Computed values

- Zn2SnO4 (P4122), Zr on Zn's site, on the 4a site with 6 O neighbours at a mean 2.13 Å: HSE (remark: a further charge may be stable) highest stable charge 2 e, lowest stable charge 0.00 e